Simulation summary

- ordered Hf₀.₂₅Zr₀.₇₅Fe₂ in R3m: DFT-r2SCAN site moments (Hf) -0.61 μB
- LaCrOS2 in Pnma: DFT-r2SCAN site moments (Cr) 2.42 μB, site moments (O) 0.03 μB
- C₂H₈Cl₂CoN₄S₂ in Cc: r2SCAN+rVV10 site moments (Co) 2.40 μB
- Fe₅WTi₆ in Immm: DFT-r2SCAN site moments (W) 0.40 μB
- Fr2CuMnCl6 in I4/mmm: r2SCAN+U+rVV10 site moments (Cu) -0.50 μB, site moments (Mn) 4.30 μB
- Mn₂TaTi₂ in Cmcm: DFT-r2SCAN site moments (Ta) -0.09 μB
- PuFr₅O₆ in C2/m: r2SCAN+U site moments (Pu) 1.31 μB
- SnMn₂AgSe₄ in I4̄2m: r2SCAN+rVV10 site moments (Mn) 4.24 μB, site moments (Sn) -0.09 μB, site moments (Se) -0.06 μB
- Mg₂PuH₇ in P4₁2₁2: DFT-r2SCAN site moments (Pu) 4.26 μB
- Tl3Cr2PuSe6 in C2/m: r2SCAN+rVV10 site moments (Cr) 3.01 μB, site moments (Pu) 4.78 μB
- InCrB₂O₆ in R3̄: r2SCAN+U site moments (Cr) 2.47 μB
- Co₃Si in Pmmn: DFT-r2SCAN site moments (Si) -0.07 μB
- AlCoGd₃S₇ in P6₃: DFT-r2SCAN site moments (Co) 2.43 μB
- KLiUBr6 in P-31c: r2SCAN+U site moments (U) 1.97 μB
- CrSrTl₂Cl₆ in P1̄: r2SCAN+U+rVV10 site moments (Cr) 3.44 μB
- ScMnCa₂O₆ in P2₁/c: r2SCAN+U site moments (Mn) 2.49 μB
- Zr2CrIn in P4/mmm: DFT-r2SCAN site moments (Zr) -0.30 μB, site moments (Cr) 1.66 μB
- EuO₂H₂Cl in P2₁/m: DFT-r2SCAN site moments (Eu) 5.99 μB
- ZnCuHfSc in F4̄3m: DFT-r2SCAN site moments (Sc) 0.22 μB, site moments (Hf) 0.22 μB, site moments (Cu) 0.06 μB
- V₃TaSe₈ in P6̄m2: r2SCAN+rVV10 site moments (Ta) 0.35 μB
- TiCoIrSi in F-43m: DFT-r2SCAN site moments (Ti) 0.13 μB, site moments (Co) 1.66 μB, site moments (Ir) 0.22 μB, site moments (Si) 0.04 μB
- TaFeTe₂ in P2₁/c: r2SCAN+rVV10 site moments (Fe) 2.37 μB, site moments (Ta) -0.23 μB
- RuRb₆F₁₂ in R3̄: DFT-r2SCAN site moments (Ru) 1.63 μB
- Ca2Ir2Zn in C2/c: DFT-r2SCAN site moments (Ir) 0.31 μB
- Zn₂Ni₂Ca₃Sb₄ in P3̄m1: DFT-r2SCAN site moments (Ni) 0.30 μB
- roubaultite (Cu₂U₃O₈(CO₃)₂(OH)₂·4H₂O): r2SCAN+U+rVV10 site moments (Cu) 0.75 μB
- PbEuO₂H₂Br₂ in Cm: DFT-r2SCAN site moments (Eu) 6.73 μB
- Pt₆NiCo₂ in Fmmm: DFT-r2SCAN site moments (Co) 2.28 μB, site moments (Ni) 1.04 μB
- AgCrF6 in P-1: r2SCAN+U+rVV10 site moments (Ag) -0.57 μB, site moments (Cr) 1.58 μB
- FeRh₂Si in Cmcm: DFT-r2SCAN site moments (Rh) 0.40 μB, site moments (Fe) 3.38 μB
- Fe₄NbTi in F4̄3m: DFT-r2SCAN site moments (Ti) -0.88 μB, site moments (Nb) -0.71 μB, site moments (Fe) 2.44 μB
- CeBa₂NaS₄ in P2/m: r2SCAN+rVV10 site moments (Ce) 1.00 μB